First-principles data

DFT-PBEsol gives cation–anion co-doped tetragonal Hf$_{0.5}$Zr$_{0.5}$O$_2$ (P42/nmc) with Sc on 6.25% of cation sites and F on 3.12% of anion sites (fully relaxed Hf$_{15}$Zr$_{15}$Sc$_2$O$_{62}$F$_2$ supercell, one special quasi-random structure) (remark: not checked against measurements) a smallest pseudocubic lattice constant of 5.062 Å, an intermediate pseudocubic lattice constant of 5.063 Å and a longest pseudocubic lattice parameter of 5.178 Å.